Calculated properties

When CaIrGa3Al (space group #51) is calculated with r²SCAN, the ρλ along the worst axis is 35.1 ×10⁻¹⁶ Ω m². When MgAuZn2 (space group Cmcm) is calculated with r²SCAN, the ρλ along the worst axis is 18.7 ×10⁻¹⁶ Ω m². We ran r²SCAN on TbPdZn (space group #189) and found that its ρλ along the worst axis is 20.1 ×10⁻¹⁶ Ω m². When Fe4NiIr (space group #11) is calculated with r²SCAN, the ρλ along the worst axis is 17.3 ×10⁻¹⁶ Ω m² and the transport spin polarization P_t is 49 %. When Au3InSn3 (space group R-3) is calculated with r²SCAN, the ρλ along the worst axis is 17.5 ×10⁻¹⁶ Ω m². We ran r²SCAN on SrCaZn2Sn2 (space group #164) and found that its ρλ along the worst axis is 369 ×10⁻¹⁶ Ω m². We ran r²SCAN on Ta5Fe4P4 (space group I4/m) and found that its ρλ along the worst axis is 32.7 ×10⁻¹⁶ Ω m². When Sc5RuZn4 (space group #123) is calculated with r²SCAN, the ρλ along the worst axis is 13.7 ×10⁻¹⁶ Ω m². When Sr2CaBiO6 (space group #12) is calculated with r²SCAN, the ρλ along the worst axis is 79.9 ×10⁻¹⁶ Ω m² and the transport spin polarization P_t is -100 %. When Mg2PtAg (space group #47) is calculated with r²SCAN, the ρλ along the worst axis is 11.8 ×10⁻¹⁶ Ω m². When Y4InS2 (space group #63) is calculated with r2SCAN+rVV10, the ρλ along the worst axis is 51.4 ×10⁻¹⁶ Ω m². When Y3BC3 (space group #123) is calculated with r²SCAN, the ρλ along the worst axis is 56.2 ×10⁻¹⁶ Ω m².